{"compound": "GdZr2Pd2", "space_group": "#139", "method": "MVS", "total magnetic moment per atom [μB per atom]": 1.54}
{"compound": "In2Ag3Au3Sb2", "space_group": "#11", "system": "superlattice, 2/2 stacking", "method": "r2SCAN", "mass density [g/cm^3]": 10.79, "nearest-neighbor distance averaged over all atoms [angstrom]": 2.833, "a [angstrom]": 7.571, "unit cell dimension b [angstrom]": 5.817, "c-axis length [angstrom]": 9.698, "conventional unit cell angle β [degrees]": 90.45}